Compound	Symmetry	Case	Functional	Remark	Result	measured
Rh₃Sc	P6₃/mmc, no. 194	-	DFT-PBEsol	-	phonon-limited resistivity at 300 K 16.0 μΩ cm	-
KHBr₂	C2/c, no. 15	-	DFT-PBEsol	-	mean electron mass 0.39 m_e	-
FeIr7	Fm-3m	-	MS0	not the ground state	volume 13.6 Å³/atom	-
ZrGe₂	P2₁/m, no. 11	-	DFT (LDA)	-	density of states within about 0.4 eV of the Fermi level 0.292 states/eV per atom	-
TaPd2	Cmcm	+0.8% biaxial strain in the (001) plane	DFT-HSE06	doubtful	density of states within about 0.2 eV of the Fermi level 0.321 states/eV per atom; energy relative to the unstrained cell 2.781 meV/atom; mean in-plane stress, positive in tension 3.507 GPa	-
PbNa₂Cl₆	P3̄m1, no. 164	-	DFT-HSE06	-	calculated band gap 2.75 eV	-
AlSe	R3m	-	RS-DDH	-	calculated band gap 2.02 eV	-
Ga₂Pd	Fm3̄m, no. 225	-	DFT-r2SCAN	-	energy of formation -0.44 eV/atom	-
MgInAlSe4	I-4	-	r²SCAN+D3(BJ)	doubtful: it includes the strain energy of another functional's geometry	energy of formation -1.04 eV/atom	-
CdPdYGe₂	F222, no. 22	-	LAK	-	calculated band gap 0.00 eV	-
Tl₂Li₂STeSe₂	P1, no. 1	-	DFT-PBEsol	doubtful	static permittivity 14.1	-
Cd₃GeN	Pm3̄m, no. 221	-	PET-MAD-S 1.6 (machine-learned potential)	-	volume 18.5 Å³/atom	-
RbAcSeTe	R3m	on the lattice of KAcSeTe	DFT-HSE06	-	calculated smallest direct gap 3.094 eV	-
IrSF	P3m1, no. 156	-	vdW-DF-C09	-	volume 14.7 Å³/atom	-
CoSe	P6₃/mmc, no. 194	-	HLE17	-	density of states within about 0.2 eV of the Fermi level 0.703 states/eV per atom; mean Fermi velocity 3.487 10⁵ m/s	-
GaB3N2P2	Imm2	-	r²SCAN+D4	doubtful: it includes the strain energy of another functional's geometry	energy of formation -0.18 eV/atom	-
V₈MoNb₃	P4̄m2, no. 115	-	DFT-r2SCAN	-	density of states within about 0.4 eV of the Fermi level 1.144 states/eV per atom; highest zone-centre vibration of the computed cell 370.8 cm⁻¹; energy of mixing from NbV2 and MoV2 in the Fd-3m structure -17.60 meV/atom	-
Ti2WRu	Fm-3m	-	DFT-PBEsol	-	volume 14.8 Å³/atom	-
Ag₂BaBr₈	I422, no. 97	-1% axial strain in the [110] direction	DFT-r2SCAN	doubtful: it relaxed to a cell whose proportions differ from the given one's by over 8%	volume 33.7 Å³/atom	-
Nb5Hf	C2/m	-1.5% uniaxial strain along [100], other dimensions held	DFT-r2SCAN	-	mean distance to the nearest neighbour 2.799 Å; shortest distance from Hf to its first shell of neighbours 2.932 Å; longest distance from Hf to its first shell of neighbours 3.354 Å	-
CuGeAsSe	R3m	-	DFT-PBEsol	-	volume 21.4 Å³/atom	-
BiCuRb₂	Cmcm, no. 63	-	DFT-PBEsol	-	bulk modulus 15 GPa	-
LiSc2TaO6	R3	+1.5% biaxial strain in the (0001) plane	optPBE-vdW	-	energy relative to the unstrained cell 4.618 meV/atom; mean in-plane stress, positive in tension 4.394 GPa	-
SnGeSi₄	I4̄m2, no. 119	-	DFT-PBEsol	without LO-TO splitting	top optical phonon 463 cm-1	-
PtGe	Imm2	-	SCAN+rVV10	-	density of states within about 0.4 eV of the Fermi level 0.431 states/eV per atom	-
MoNb₃W₄	Cm, no. 8	+1.5% (001) biaxial strain	HISS+SOC	-	density of states within about 0.2 eV of the Fermi level 0.424 states/eV per atom; energy relative to the unstrained cell 8.612 meV/atom; mean in-plane stress, positive in tension 5.703 GPa	-
Ga₂Ti₄VTa	I4/mmm, no. 139	-	DFT-HSE06	-	net moment 0.43 μB/atom	-
MnO	Cmc2₁, no. 36	-3% (001) biaxial strain, out-of-plane dimension fixed	r²SCAN+rVV10	-	calculated band gap 0.55 eV	unstrained MnO (Fm-3m): band gap 3.6 eV (298 K)
Ag₃Al₃Ti₂	Pm, no. 6	-	DFT-PBEsol	doubtful: the cells may differ in a second way, such as a distortion that only some of them made, so their differences needn't come from the stated change	bulk modulus 118 GPa	-
ZrHfGeP	R3m, no. 160	-	DFT-r2SCAN	-	density of states within about 0.2 eV of the Fermi level 0.659 states/eV per atom; mean Fermi velocity 3.014 10⁵ m/s; Drude plasma energy (mean over directions) 3.013 eV; Drude plasma energy (in the basal plane) 3.183 eV; Drude plasma energy (along c) 2.639 eV; resistivity times mean free path, ρλ (mean over directions) 17.02 10⁻¹⁶ Ω m²	-
ReCaBr₅Cl	P1, no. 1	cell parameters taken from CaMnBr₅Cl	r²SCANh	-	largest spin moment on one atom 2.121 μB	-
ZnHg₄S₃Se₂	R3m, no. 160	cell parameters taken from Cd₄ZnS₃Se₂	DFT-HSE06	-	calculated smallest direct gap 0.336 eV	-